[r²SCAN+rVV10//rev-vdW-DF2] transfer of one hydrogen atom from N2H4* to the surface, leaving NH2NH*, on Rh(111) initially covered with 1.9 EtCp groups/nm², cell cross-section 1.57 nm^2 (remark: the same calculation in rev-vdW-DF2 missed its lab check on clean surfaces' barriers; any barrier to entering the layer is left out; the slab's lower magnetic state isn't used): saddle-point energy with respect to the gaseous reactant = -0.40 eV
[HISS] O_i in a-Ga-Zn-O (Ga:Zn = 2:1), at a site where it rests at charge 0 as a peroxide ion, with O bonded to Ga at 1.90 Å, and O bonded to Zn at 2.05 Å, Zn at 2.08 Å, Ga at 2.19 Å, Fermi level at the conduction band minimum, against ½O2 (remark: a learned potential made the glass; not checked against measurements, and a related check on crystals missed; a single hole may be bound too weakly; one site in one model; includes a lasting rearrangement of the glass): defect formation energy E^f[X^q] for q = -1 = -0.53 eV
[harmonic transition-state theory on RPBE//rev-vdW-DF2] reaction Ru(dmbd)(CO)3* → Ru(dmbd)(CO)2* + CO* on Al-terminated RuAl(100) precovered with 1.2 dmbd per nm², 1.61 nm² cell, dmbd: 2,3-dimethylbutadiene (remark: the barrier may be far too high, as the path may not begin at the reactant's lowest pose; the saddle has no imaginary mode on a rigid slab; any barrier to entering the layer is left out; may be too fast, as any rise to the separated fragments isn't counted): log10 of the reactive sticking probability at 300 °C, assuming no blocking by the layer = -23.6
[detailed balance with unit sticking on RPBE//rev-vdW-DF2] CH3CH(CH3)NCHCHNC(CH2)CH3 adsorbed on Ni/Si-terminated NiSi(010) (axes b < a < c) (remark: the same calculation in rev-vdW-DF2 missed its lab check on binding energies; may include a sideways shift of the top layer, which this method favours): log₁₀ of the desorption rate coefficient in s⁻¹ at 200 °C = -0.2, log₁₀ of the desorption rate coefficient in s⁻¹ at 300 °C = 3.5, log₁₀ of the desorption rate coefficient in s⁻¹ at 400 °C = 6.1
[r²SCAN+rVV10] initially bare tetragonal SrTiO3(001), TiO2-ended, after replacing 2.5 O per nm² by S, reaction O(surface) + H2S(g) → S(surface) + H2O(g), 1.21 nm^2 surface supercell (remark: not checked against measurements; a rebuilt layer, which a real surface needn't reach): average reaction energy from zero to this coverage = -0.19 eV, average reaction energy from 0.8 per nm² to this coverage = -0.34 eV
[hybrid DFT (HSE06)] Si vacancy near the interface in a HfO2/SiO2/Si(001) stack, SiO2/Si(001) interface 1 at the upper face of the Si, 1.7 Å deep in Si, site with Si coordination number 4 (remark: one site in one model): net spin magnetic moment in charge state 0 = 0.00 μ_B, d_min(Si–Si) across the vacancy, q = 0 = 3.09 angstrom
[LAK on r²SCAN geometries] a-In-Zn-O (cation ratio In:Zn = 5:1), In atom (bonded to 5 O; 3.79 Å from the defect) at interstitial H (charge -1; as H on metal; nearest metals In at 1.9 Å, In at 2.0 Å, In at 2.9 Å, In at 3.1 Å and In at 3.3 Å) (remark: such values missed their lab check, which had only other elements; a learned potential made the glass; usually not the lowest form at this charge; includes a lasting rearrangement of the glass): indium-115 quadrupolar coupling C_Q = 220 MHz
[rev-vdW-DF2//r²SCAN+rVV10] β-PbF2(111), ligand transfer F* + HCl → Cl* + HF, which hands Cl to a top Pb atom (originally bonded to 7 F), 1.35 nm² cell (remark: not checked against measurements; may include a rearrangement of the surface; other bonds change too): net reaction energy including product desorption, relative to the separated reactants = 0.12 eV
[r²SCAN+rVV10//rev-vdW-DF2] the reaction HCO* → CO* + H* on Al-terminated D023-ZrAl3(110) (remark: not checked against measurements): ΔE of reaction with adsorbates at infinite separation = 0.31 eV
[RPBE] threefold-coordinated Ga atom with one dangling bond and three N neighbours, near the interface between SiO2 and the polar faces of GaN, 0.7 Å into the GaN from interface 1, the Ga face, (0001), of GaN against SiO2, total charge 0, reaction: among the atoms of Ga-Cl + H2O, a step that breaks Ga-O, Ga-O and Ga-Cl and forms Ga-Cl, Ga-O and Ga-O (remark: one path at one site in one model; not checked against measurements): ΔE = E_final − E_initial = -0.28 eV
[PBEsol on HSE06 geometries] zinc-blende InP (space group F-43m), Mg on In's site next to P on In's site, charge 0, spin 1/2, about C1 symmetry, nucleus: In with 4 P at 2.55 to 2.60 Å, 6.38 Å from the atom with the most spin: Voronoi spin population of the atom = 0.011 electrons
[ωB97X-D3(BJ)] association complex formed by HfF4 and SiCl(CH3)3 in the gas phase before they exchange ligands to yield HfClF3 and SiF(CH3)3, total electron spin 0: Si–F distance (bond formed in the reaction) = 3.38 angstrom, silicon-fluorine bond order from Mayer analysis for the bond that the reaction forms = 0.00